Simulation summary

At the r2SCAN meta-GGA level, NbRuSn (F-43m) shows a formation energy of -0.2 eV/atom.
According to r2SCAN meta-GGA, TcOs2Sb6 (Pnnm) has a formation energy of -0.1 eV/atom.
At the r2SCAN meta-GGA level, Sn3Ta2Hf (F222) shows a formation energy of -0.2 eV/atom.
At the r2SCAN meta-GGA level, TiAl2MgO6 (Pna2_1) shows a formation energy of -3.2 eV/atom.
According to r²SCAN+rVV10, RhAs4 (I222) has a formation energy of -0.4 eV/atom.
According to r2SCAN meta-GGA, ZnMn3 (P4/mmm) has a formation energy of 0.0 eV/atom.
At the HSE06 hybrid DFT level, Rh3B7O13Br (F-43c) shows a formation energy of -2.0 eV/atom.
At the r²SCAN+rVV10 level, La2PNSe4 (P2_1) shows a formation energy of -1.5 eV/atom.